1. orthorhombic Mo2BC in Cmcm: r²SCAN E_coh 6.53 eV atom⁻¹
2. C40 CrSi2: r²SCAN E_coh 4.52 eV atom⁻¹
3. trirutile ZnSb2O6: r²SCAN E_coh 4.19 eV atom⁻¹
4. antifluorite K2O in Fm-3m: r²SCAN E_coh 2.68 eV atom⁻¹ [experiment: cohesive energy 2.73 eV per atom]
5. L21 Ni2ZrAl, on the r2SCAN structure: RPA E_coh 5.00 eV atom⁻¹
6. rutile TiO2 in P42/mnm: r²SCAN E_coh 6.77 eV atom⁻¹ [experiment: cohesive energy 458 kcal/mol (rutile)]
7. tetrahedrite Cu12Sb4S13: r²SCAN E_coh 3.59 eV atom⁻¹
8. KCN in Pmmn: r2SCAN+rVV10 E_coh 4.86 eV atom⁻¹
9. monoclinic Ca2Mg5Si8O22(OH)2 in C2/m: r2SCAN+rVV10 E_coh 6.09 eV atom⁻¹
10. cubic Y2O3 in Ia-3: r²SCAN E_coh 7.21 eV atom⁻¹ [experiment: cohesive energy 7.257 eV per atom (heats of formation)]
11. matlockite-type PbBrF: r²SCAN E_coh 3.54 eV atom⁻¹
12. jeppeite (K2Ti6O13): r²SCAN E_coh 6.38 eV atom⁻¹
13. double perovskite La2MgTiO6: r2SCAN+rVV10 E_coh 6.86 eV atom⁻¹
14. perovskite MgNi3C: r2SCAN+rVV10 E_coh 4.95 eV atom⁻¹
15. La3Te4 in I-43d: r2SCAN+rVV10 E_coh 5.11 eV atom⁻¹
16. monoclinic K2CuIn3Se6 in C2/c: r2SCAN+rVV10 E_coh 3.42 eV atom⁻¹